We ran LDA on a 2D sheet of SbGaSe2S and found that its formation energy per atom is -0.31 eV per atom.